{"formula": "decomposition of chemisorbed or physisorbed CO2 to surface-bound CO and O on N/Ti-terminated TiN(100)", "xc": "optB88-vdW//rev-vdW-DF2", "remark": "not checked against measurements", "ΔE of reaction with adsorbates at infinite separation [eV]": -0.04}
{"formula": "gaseous InH2(OiPr)", "case": "name: dihydrido(isopropoxo)indium", "xc": "ωB97X-D3(BJ)", "central atom–ligand distance d(In–H) [angstrom]": 1.713, "distance between In and O [angstrom]": 1.982, "∠H–In–H [°]": 134, "θ_H-In-O [°]": 113}
{"formula": "amorphous In-Ga-Zn oxide (In:Ga:Zn = 4:2:3)", "case": "O atom (bonded to 1 In, 1 Ga and 1 Zn at 1.83 to 2.10 Å) (the lower in coupling of 2 such), defect-free, quenched sample 6", "xc": "r2SCAN with semicore states", "remark": "such values missed their lab check; a learned potential made the glass", "¹⁷O quadrupole coupling constant (C_Q) [MHz]": 4.27}
{"formula": "tungstia", "sg": "P21/c", "case": "interstitial fluorine atom", "xc": "DD-RSH-CAM", "remark": "a lower state may be missing; this method missed its lab check", "E(+1/−1) - E_VBM [eV]": 2.40, "E_CBM - E(+1/−1) [eV]": 1.47}